First-principles data

Task: estimate the r2SCAN result for Na$_{2}$Sn(PO$_{4}$)$_{2}$ [P-3, No. 147].
Answer: volumetric mass density 3.40 g/cc, energy relative to competing phases -6 meV per atom and E$_{coh}$ per atom 5.00 eV/atom

Task: estimate the HSE06 result for Sr$_{16}$AcBi$_{7}$Sc$_{7}$PaO$_{48}$ [P-1, No. 2].
Answer: volumetric mass density 6.47 g/cc